Task: estimate the PBEsol+DMFT result for MAX-phase V₂GaC.
Answer: maximum long-time d-shell magnetic moment in the paramagnetic phase 0.137 μB, largest instantaneous d-shell moment m_inst 1.795 μB and quasiparticle mass enhancement 1.215

Task: estimate the DFT-PBEsol result for HfTiPd₂Ni₂Al₂ (P4̄m2, tetragonal) (1 + 1 superlattice).
Answer: ΔHf -0.69 eV/atom

Q: What does DFT-HSE06 give for ordered Mg₀.₅Zn₀.₅Se (P4̄2₁m, tetragonal) (2 + 2 superlattice)?
A: The mass per unit volume is 3.978 g cm⁻³, the ⟨dNN⟩ is 2.475 Å, the lattice constant a is 7.046 Å, the lattice constant c is 8.330 Å, the average distance d_avg from Mg to the 4 nearest atoms is 2.570 Å and the average distance d_avg from Zn to the 4 nearest atoms is 2.478 Å.

Q: What does PET-OMat-S (machine-learned potential) give for Sn₃Ge₃S₂Se₂Te₂ (Pmn2₁, orthorhombic) (2 + 2 superlattice)?
A: The volume is 26.8 A^3/atom.